Calculated properties

InGa2N3 [P6_3mc, #186] by HSE06@PBE → theoretical minimum vertical band gap 1.489 eV
AsSbSeTe2, isolated sheet by revPBE (remark: doubtful) → electron affinity χ 4.21 eV
Pb2NbSnO6 [P4/mmm, #123] by DFT (PBEsol) → N(E) within ~0.2 eV of E_F 0.334 states/eV per atom
InAlAs2 [P3m1, #156], under uniaxial strain of +3.6% in the [0001] direction, other dimensions fixed by optB88-vdW → theoretical E_g 0.16 eV
SnGe2O6 [C2, #5] by DFT (PBEsol) → unit cell dimension a 9.122 Å, length of lattice vector b 4.941 Å, cell length c 5.874 Å, density ρ 4.516 g/cc, mean distance to the closest neighbouring atom 1.775 Å, lattice angle β of the conventional cell 90.17 degrees
BaSrIrO4 [I4mm, #107], +0.8% (001) biaxial strain by vdW-DF-C09 → N(E) within ~0.2 eV of E_F 0.545 states/eV per atom
TiCrN2 [P3m1] by DFT (PBE) → density ρ 4.617 g/cc, mean distance to the closest neighbouring atom 1.948 Å, unit cell dimension a 3.215 Å, cell length c 5.137 Å, avg. NN distance at the Cr site (4 neighbors) 1.935 Å
AgCuAl2 [R3m, #160], +1% (11-20) biaxial strain by DFT (PBE) → out-of-plane strain ε_⊥ for the (11-20) orientation -0.854 %